Simulation summary

TiVCo2Sb2 in P-4m2; DFT (PBEsol); lowest zone-center optical phonon frequency (negative if imaginary): 91.57 1/cm
Cu3AlS4 in I-42m, +0.75% [001] uniaxial strain; PET-MAD-S 1.6 (machine-learned potential); lowest zone-center optical phonon frequency (negative if imaginary): 94.31 1/cm
CsNO3 (caesium nitrate) in Pmmn; SOGGA; lowest zone-center optical phonon frequency (negative if imaginary): 41.93 1/cm; ε∞ (isotropic average): 2.555; mean long-wavelength refractive index: 1.598 [measured: CsNO3 (hexagonal, P31): refractive index 1.55]
HfV4W in F-43m; HSE06 hybrid DFT; lowest zone-center optical phonon frequency (negative if imaginary): 131.8 1/cm
HfTiSe2Te2 in P-3m1; HSE06+D3(BJ); lowest zone-center optical phonon frequency (negative if imaginary): 36.49 1/cm
LaPtSn in P-6m2, -2.4% (11-20) biaxial strain; PET-MAD-S 1.6 (machine-learned potential); lowest zone-center optical phonon frequency (negative if imaginary): 60.43 1/cm
Zr4C5 in I4/m, in the Ti4C5 lattice; r2SCAN meta-GGA; lowest zone-center optical phonon frequency (negative if imaginary): -110.0 1/cm
Ti5Ir in Cmmm; HSE06 hybrid DFT; lowest zone-center optical phonon frequency (negative if imaginary): 88.69 1/cm
Rb2OsO2F4 in C2/m, +1.5% shear strain between [010] and [100]; r²SCAN+D3(BJ)-ATM; lowest zone-center optical phonon frequency (negative if imaginary): 71.88 1/cm; ε∞ (isotropic average): 2.574; mean long-wavelength refractive index: 1.604
rhombohedral ZnIn2S4 in R3m, +1.5% biaxial strain in the (0001) plane, other dimensions held; rVV10; lowest zone-center optical phonon frequency (negative if imaginary): 31.18 1/cm
Pb4Ir2Pt2C3N in Fmmm; r2SCAN meta-GGA; lowest zone-center optical phonon frequency (negative if imaginary): -43.65 1/cm
InAl4P3As2 in R3m, at 1.5 GPa; DFT (PBEsol); lowest zone-center optical phonon frequency (negative if imaginary): 45.67 1/cm
ordered Si0.5Ge0.5 in Iba2; r2SCAN meta-GGA (remark: metallic, and in good metals electrons carry most of the heat; the lattice part leaves out scattering by electrons, so may be too high); lowest zone-center optical phonon frequency (negative if imaginary): 111.4 1/cm; directionally averaged lattice thermal conductivity κL at 300 K: 19.62 W m-1 K-1; κl,avg (300 K, no isotope scattering): 21.00 W m-1 K-1
AuInTe2 in I-42d; r2SCAN meta-GGA; lowest zone-center optical phonon frequency (negative if imaginary): 15.86 1/cm
K2NiF4-type Ba2ZrO4, at 9 GPa; r²SCAN+D3(BJ); lowest zone-center optical phonon frequency (negative if imaginary): 101.5 1/cm; ε∞ (isotropic average): 4.228; mean long-wavelength refractive index: 2.056; signed birefringence (nε − nω): 0.044
BaInSb in P3m1; PET-MAD-S 1.6 (machine-learned potential); lowest zone-center optical phonon frequency (negative if imaginary): 86.69 1/cm
BaAuAlGe2 in I4mm; MACE-MPA-0 (machine-learned potential); lowest zone-center optical phonon frequency (negative if imaginary): 65.91 1/cm
ScAl2N3 in Imm2; DFT (PBEsol); lowest zone-center optical phonon frequency (negative if imaginary): 208.0 1/cm; ε∞ (isotropic average): 5.611; mean long-wavelength refractive index: 2.369
Cu2Ga2STe3 in C2; PET-OMat-S+D3(BJ) (machine-learned potential); lowest zone-center optical phonon frequency (negative if imaginary): 51.78 1/cm
L1₂-ordered Pt3Ag; MACE-MPA-0 (machine-learned potential); lowest zone-center optical phonon frequency (negative if imaginary): 101.1 1/cm
Fe3MnB2 in Fmm2; DFT (PBEsol); lowest zone-center optical phonon frequency (negative if imaginary): 185.3 1/cm
TiSiC2 in P3m1; DFT (PBEsol); lowest zone-center optical phonon frequency (negative if imaginary): 201.2 1/cm
In2GaAlAs4 in P-4m2; BEEF-vdW; lowest zone-center optical phonon frequency (negative if imaginary): 46.65 1/cm
La3Y2LuSb3As3 in Cm; DFT (PBEsol); lowest zone-center optical phonon frequency (negative if imaginary): 73.81 1/cm